DFT results

With DFT (r2SCAN), we obtain for tetragonal Zr$_2$Mn (space group I4/mmm) a volume of 18.4 Å³/atom.
Calculations on tetragonal ordered W$_{0.5}$Mo$_{0.5}$Pd$_2$ (space group P4/mmm) (+1.5% shear strain between [001] and [110]) with DFT (r2SCAN) yield a reflectance at 589 nm of 62.78 %, a refractive index at 589 nm of 2.380, an extinction coefficient at 589 nm of 3.762, a refractive index at 193 nm of 1.070 and an extinction coefficient at 193 nm of 2.421.
Calculations on monoclinic Pb$_2$HgS$_2$Te (space group Cm) with DFT-PBEsol yield a mean distance from the Pb site to its 4 nearest neighbours of 2.974 Å.
Calculations on RuO4 (space group I-42m) with rev-vdW-DF2 yield a shear modulus (Hill average) of 8.53 GPa, a Young's modulus (Hill average) of 20.75 GPa, an elastic constant C11 of 23.16 GPa, an elastic constant C12 of 1.28 GPa and an elastic constant C13 of 9.67 GPa.